First-principles data

SnCuPt4Ba2 [I-42m, #121] by r2SCAN meta-GGA => density 11.20 g/cm³, energy above competing phases 504 meV/atom, cohesive energy 4.49 eV/atom, states at Fermi level 0.30 per eV per atom
NaCl-type cesium hydride by r2SCAN meta-GGA => density 3.43 g/cm³, energy above competing phases -70 meV/atom, cohesive energy 1.77 eV/atom; vs measured: density 3.42 g/cm³ (rock salt, direct determination), cohesive energy 82 kcal/mol (atomization energy per formula unit)
Sn2AgSbTe4 [R-3m, #166] by r2SCAN meta-GGA => density 6.66 g/cm³, energy above competing phases 23 meV/atom, cohesive energy 2.79 eV/atom
Cu2Sb [P4/nmm] by r2SCAN meta-GGA => density 8.53 g/cm³, cohesive energy 3.41 eV/atom, states at Fermi level 0.273 per eV per atom; vs measured: density 8.339 g/cm³
NeLiBr [P63mc, #186] by r²SCAN+D4 => density 2.84 g/cm³, energy above competing phases 112 meV/atom
V2TiH [P4/nmm, #129] by r2SCAN meta-GGA => density 5.37 g/cm³, energy above competing phases 56 meV/atom, cohesive energy 4.24 eV/atom, states at Fermi level 0.95 per eV per atom
PtFeSb4 [P2/m, #10] by r2SCAN meta-GGA => density 9.14 g/cm³, energy above competing phases 52 meV/atom, cohesive energy 3.64 eV/atom, states at Fermi level 0.23 per eV per atom
Ti4ScS5 [C2, #5] by r2SCAN meta-GGA => density 4.26 g/cm³, energy above competing phases 65 meV/atom, cohesive energy 5.44 eV/atom, states at Fermi level 0.51 per eV per atom
CoMn2 [I4/mmm, #139] by r2SCAN meta-GGA => density 7.45 g/cm³, cohesive energy 3.96 eV/atom, states at Fermi level 0.15 per eV per atom
brownmillerite-type Co2Sr2O5 [Ima2, #46] by r²SCAN+U => density 5.24 g/cm³, energy above competing phases 28 meV/atom, states at Fermi level 0.31 per eV per atom
K35F39 [P2/m, #10] by r²SCAN+rVV10 => density 2.43 g/cm³, energy above competing phases 28 meV/atom, cohesive energy 3.70 eV/atom
Rh3Os2Lu2B4 [Fmmm, #69] by r2SCAN meta-GGA => density 12.19 g/cm³, energy above competing phases 38 meV/atom, cohesive energy 6.67 eV/atom, states at Fermi level 0.38 per eV per atom
Cu4PtGd [F-43m, #216] by r²SCAN+rVV10 => density 11.79 g/cm³, energy above competing phases 34 meV/atom, cohesive energy 4.88 eV/atom, states at Fermi level 0.47 per eV per atom
Sn2Cd2AgCs3 [C2/m, #12], spin polarization neglected by r2SCAN meta-GGA => density 4.91 g/cm³, cohesive energy 1.95 eV/atom
MoMn3B4 [Pmm2] by r2SCAN meta-GGA => density 7.02 g/cm³, energy above competing phases 18 meV/atom, cohesive energy 5.48 eV/atom, states at Fermi level 0.28 per eV per atom
AgCsC4Cl2 [P21/m, #11] by r²SCAN+rVV10 => density 4.03 g/cm³, energy above competing phases 37 meV/atom, cohesive energy 5.40 eV/atom, states at Fermi level 0.00 per eV per atom
CdClF [Imma] by r2SCAN meta-GGA => density 4.33 g/cm³
Cu2Gd [Imma, #74] by GGA-PBE => density 8.53 g/cm³, energy above competing phases -39 meV/atom, cohesive energy 3.83 eV/atom, states at Fermi level 0.67 per eV per atom
CsTiBr3 [P63/mmc] by r²SCAN+rVV10 => density 4.47 g/cm³, cohesive energy 3.74 eV/atom
WPb3O6 [R3, #146] by r2SCAN meta-GGA => density 9.41 g/cm³, energy above competing phases 58 meV/atom, cohesive energy 5.04 eV/atom
Os2SrK2O7 [I4/mmm, #139] by r2SCAN meta-GGA => density 6.71 g/cm³, cohesive energy 5.07 eV/atom
Bi2PdK2 [Cmcm, #63] by GGA-PBE => density 5.86 g/cm³, cohesive energy 2.41 eV/atom, states at Fermi level 0.61 per eV per atom
SnAgBa [P63/mmc, #194] by r2SCAN meta-GGA => density 6.12 g/cm³, cohesive energy 3.25 eV/atom, states at Fermi level 1.01 per eV per atom
TlNdLi2 [Fm-3m, #225] by r2SCAN meta-GGA => density 7.11 g/cm³, energy above competing phases -40 meV/atom, states at Fermi level 0.20 per eV per atom